According to SCAN+rVV10, In$_{\mathrm{Sc}}$ (8-fold site) in Sc$_{5}$Si$_{3}$ (P6$_{3}$/mcm) (sublattice concentration 1/30) has a D(E) averaged from about 0.4 eV below to about 0.4 eV above E$_{F}$ of 0.605 states/eV per atom.

At the r²SCAN level, Ni$_{\mathrm{Zn}}$ in Mg$_{3}$Sc$_{2}$Au$_{2}$Zn (P$\bar{4}$m2) (sublattice concentration 1/4) shows a D(E) averaged from about 0.4 eV below to about 0.4 eV above E$_{F}$ of 0.470 states/eV per atom.

According to PBEsol+SOC, Cs$_{4}$NiO$_{4}$ (C2/m) has a D(E) averaged from about 0.4 eV below to about 0.4 eV above E$_{F}$ of 0.650 states/eV per atom, a largest atomic spin magnetic moment of 0.862 μ_B and a largest absolute orbital contribution to an atom's magnetic moment of 0.122 μ_B.

At the HSE06+D3(BJ) level, 1T'-MoTe$_{2}$ shows a D(E) averaged from about 0.4 eV below to about 0.4 eV above E$_{F}$ of 0.234 states/eV per atom.